Calculated properties

DFT-HSE06 run on BaLa4Y4 (I4/mmm, #139) finished: average volume per atom = 37.9 A^3/atom